According to rev-vdW-DF2, the Rh(CH₃)Cl₂ adsorbate on the Al/Rh-terminated RhAl(110) facet has a shortest bond from adsorbate Rh to surface Al of 2.48 Å, a shortest bond from adsorbate Rh to surface Rh of 2.91 Å, a shortest bond from adsorbate Cl to surface Rh of 2.41 Å, a Rh-C bond length within the adsorbate of 2.09 Å, a longest C-H bond length within the adsorbate of 1.10 Å and a longest Rh-Cl bond length within the adsorbate of 2.38 Å.